- AuBiS₂ in P3m1, constrained to the AuBiSe₂ lattice: PBEsol (remark: doubtful) average distance from the S site to its first coordination shell 2.706 Å